First-principles data

MACE-MPA-0 (machine-learned potential) predicts that the point defect V$_{Zr}$[0] in orthorhombic ordered Zr$_{0.5}$Ti$_{0.5}$Si$_2$ (F222, orthorhombic) (36-atom cell, from the pure elements) has a defect formation energy of 3.2 eV.

DFT-LDA predicts that a (100) film of O$_2$V (about 11 Å thick, with Se for the outermost O) has a density of states within about 0.2 eV of the Fermi level of 0.611 states/eV per atom and a spin polarisation near the Fermi level of 31.76 %.

WC gives orthorhombic CN$_2$Zr$_3$ (Immm, orthorhombic) (remark: doubtful: it includes the strain energy of another functional's geometry) an energy of mixing from ZrN and ZrC in the Fm-3m structure of -38.46 meV/atom.

DFT (PBEsol) gives hexagonal NZr (P6$_3$/mmc, hexagonal) a density of states within about 0.4 eV of the Fermi level of 0.370 states/eV per atom.